Calculated properties

CrSeO6 (P4/mmm) by PBEsol -> formation energy -0.68 eV/atom
Sc3Ni (Cmcm) by OFR2 (remark: doubtful: it includes the strain energy of another functional's geometry) -> formation energy -0.25 eV/atom
CsPbCoH6 (Cm) by LDA (remark: doubtful: it includes the strain energy of another functional's geometry) -> formation energy -0.25 eV/atom
Ba2NiPdO6 (R3) by LDA (remark: doubtful: it includes the strain energy of another functional's geometry) -> formation energy -1.70 eV/atom
BaPd2AsSb (I4/mmm) by SG4 (remark: doubtful: it includes the strain energy of another functional's geometry) -> formation energy -0.80 eV/atom
P2S7 (P-1) by r2SCAN+D3(BJ) -> formation energy -0.27 eV/atom
MgAl2HfO6 (R3) by RPA@r2SCAN -> formation energy -3.38 eV/atom
Ti4MnCu3 (P4/mmm) by RPA@PBEsol (remark: doubtful: it includes the strain energy of another functional's geometry) -> formation energy -0.13 eV/atom
AuSn2Te3 (Immm) by PET-OMat-S (machine-learned potential) -> formation energy -0.17 eV/atom
V3MoC4 (Imma) by LDA (remark: doubtful: it includes the strain energy of another functional's geometry) -> formation energy -0.36 eV/atom
Sr2SnGeP4 (I-4) by HSE06 -> formation energy -0.59 eV/atom
Sc3AlO (Pm-3m) by RPA@r2SCAN (remark: doubtful: it includes the strain energy of another functional's geometry) -> formation energy -1.50 eV/atom
Mo2Re2S7Se (P3m1) by vdW-DF3-opt1 (remark: doubtful: it includes the strain energy of another functional's geometry) -> formation energy -0.71 eV/atom
SrAgO2 (P4/mmm) by RPA@r2SCAN -> formation energy -1.61 eV/atom
LaPd4Al3 (C2/m) by PBEsol (remark: doubtful: it relaxed to a cell whose proportions differ from the given one's by over 8%) -> formation energy -0.87 eV/atom
Ir2ZnAl (P42/mmc) by rVV10 (remark: doubtful: it includes the strain energy of another functional's geometry) -> formation energy -0.55 eV/atom